Calculated properties

Q: What does rev-vdW-DF2 give for hexagonal SnWSe4 (space group P-6m2, hexagonal) (biaxial ε∥ = +1.2%, (0001) plane)?
A: The lattice parameter a is 3.550 Å, the lattice parameter c is 12.82 Å, the density is 7.338 g cm⁻³, the average distance from each atom to its closest neighbor is 2.664 Å, the shortest Se–neighbor distance in the first coordination shell is 2.602 Å and the longest Se bond length in the first coordination shell is 2.725 Å.

Q: What does PBEsol give for monoclinic Sn4Cu3Au (space group P2/m, monoclinic)?
A: The enthalpy of formation is -0.10 eV per atom.

Task: estimate the vdW-DF2 result for triclinic vanadium(V) oxide arsenate (VAsO5) (space group P-1, triclinic) (+3% biaxial strain in (001), no Poisson relaxation).
Answer: calculated E_gap 1.15 eV

Task: estimate the PBEsol result for LaAl6 (space group Pm-3m) (remark: doubtful: the average over energy may be far from the value at the Fermi level itself, and can even change the other way).
Answer: density of states within about 0.2 eV of the Fermi energy 2.614 states/eV per atom

Task: estimate the r²SCAN result for ZnGaAlO4 (space group Imma) (+3% biaxial strain in the (100) plane).
Answer: average volume per atom 10.3 Å^3/atom

Q: What does HSE03 give for orthorhombic SnTi2Ba3O9 (space group Cmmm, orthorhombic) (+2.4% uniaxial strain parallel to [100])?
A: The calculated direct gap Eg,dir is 3.531 eV.

Q: What does PW91 give for Co2Ir (space group I4/mmm) (at 2.5 GPa)?
A: The density of states within about 0.4 eV of the Fermi energy is 1.432 states/eV per atom and the max. atomic spin moment ms is 1.459 μ_B.

Q: What does revTPSS give for orthorhombic IrRuW2O8 (space group Cmm2, orthorhombic) (remark: doubtful: it includes the strain energy of another functional's geometry)?
A: The enthalpy of formation is -1.34 eV per atom.